Computed values

## amorphous HfO2 surface with an OH density of 6.7 nm⁻², reaction OH* + toluidine → C7H8N* + H2O (toluidine = p-toluidine), in-plane cell area 1.19 nm², pressure of the gas 10 Pa
transition-state theory on rev-vdW-DF2//r2SCAN+rVV10 results
remark: not checked against measurements; one patch of a glass that a learned potential made
log10 of the rate constant of desorption of the gaseous product in s⁻¹ (250 °C): 9.2